DFT results

FeAlO3 (C2/m); r²SCAN+U; largest local moment 3.89 μ_B; μ_0M_s 0.00 T; energy of the lowest non-ferromagnetic order relative to the ferromagnetic state -183 meV per magnetic atom [observed: FeAlO3 (orthorhombic, Pna21): saturation moment per atom = 0.08 μB (powder, approximate, spontaneous magnetization per Fe)]
monoclinic RuNbCrSe₆ (Cm); r²SCAN+rVV10 (remark: the magnetic order is undecided); largest local moment 2.37 μ_B; μ_0M_s 0.00 T; Fermi-level spin polarization magnitude 0.00 %; energy of the lowest non-ferromagnetic order relative to the ferromagnetic state -3 meV per magnetic atom
monoclinic SnFe₉ (C2/m); DFT (r2SCAN); largest local moment 2.84 μ_B; μ_0M_s 2.19 T; Fermi-level spin polarization magnitude 46 %; energy of the lowest non-ferromagnetic order relative to the ferromagnetic state 37 meV per magnetic atom
orthorhombic Mo₅O₁₂ (Pbcn); hybrid DFT (HSE06); largest local moment 1.50 μ_B; μ_0M_s 0.00 T